diamond cubic Si (Fd-3m), Au on Si's site next to Sn on Si's site, charge 0, spin 1/2, about Cs symmetry, nucleus: Si with 3 Si at 2.32 to 2.36 Å and 1 Au at 2.36 Å, 4.13 Å from the atom with the most spin / r2SCAN on HSE06 geometries (remark: rough, as it's sensitive to the k-mesh; the isotropic part lacks core polarization) / Fermi-contact hyperfine coupling a for silicon-29: 27.7 MHz / ²⁹Si anisotropic HFCC A_aniso (A∥ = A_iso + 2A_aniso): 2.92 MHz
4H-SiC (P63mc), vanadium (V, which isn't a vacancy) on Si's site, 4H polytype, charge 0, spin 1/2, on the quasi-cubic site of Si, about Cs symmetry, nucleus: Si with 4 C at 1.87 to 1.89 Å, 3.09 Å from the atom with the most spin, mean of 2 alike, the higher in isotropic coupling's size of 2 such / HSE06 (remark: the isotropic part lacks core polarization) / Fermi-contact hyperfine coupling a for silicon-29: -22.4 MHz / ²⁹Si anisotropic HFCC A_aniso (A∥ = A_iso + 2A_aniso): -1.44 MHz
β-silicon nitride, C at the N position neighboring a Si-on-N antisite defect, charge +1, spin 1/2, on the N site with 3 Si at a mean 1.73 Å and the N site with 3 Si at a mean 1.73 Å, about C1 symmetry, nucleus: Si with 1 C at 1.88 Å and 3 Si at 2.21 to 2.32 Å, part of the defect and with the most spin / HSE06 (remark: this charge is never the stable one; the isotropic part lacks core polarization) / Fermi-contact hyperfine coupling a for silicon-29: 18.9 MHz / ²⁹Si anisotropic HFCC A_aniso (A∥ = A_iso + 2A_aniso): -55.3 MHz